Simulation summary

crystal; space group; functional; atomic volume [Å3/atom]
tetragonal MnCo2; P4/mmm; DFT (r2SCAN); 11.7